First-principles data

monoclinic V2OBr4 (C2/m) by r²SCAN+rVV10 => maximum magnetic moment on an individual atom 2.24 μB, magnetic polarization J 0.31 T, spin polarization ratio at the Fermi energy (absolute value) 100 %, E(lowest non-FM order) − E(FM) 12 meV per magnetic atom
UMoB2 (Pnma) by DFT-r2SCAN => maximum magnetic moment on an individual atom 1.47 μB, magnetic polarization J 0.00 T, spin polarization ratio at the Fermi energy (absolute value) 0.0 %, E(lowest non-FM order) − E(FM) -16 meV per magnetic atom
rhombohedral GdCsS2 (R-3m) by r²SCAN+rVV10 => maximum magnetic moment on an individual atom 6.97 μB, magnetic polarization J 0.00 T, E(lowest non-FM order) − E(FM) -2 meV per magnetic atom
orthorhombic GaFe4B4 (Immm) by DFT-r2SCAN => maximum magnetic moment on an individual atom 2.04 μB, magnetic polarization J 1.04 T, spin polarization ratio at the Fermi energy (absolute value) 46 %, E(lowest non-FM order) − E(FM) 24 meV per magnetic atom